formula & system & functional & d(Ga–As) for the 4 closest As atoms [angstrom] & stretching force constant between gallium and each of its 4 nearest arsenic atoms [eV/Å²] \\
\hline
AlAs & Ga on the Al site ($\mathrm{Ga_{Al}}$), charge-neutral & r2SCAN meta-GGA & 2.46 & 5.4 \\